DFT results

According to HSE06, ZrNi3Si2 (C2/m, no. 12) has a computed electronic band gap of 0.00 eV.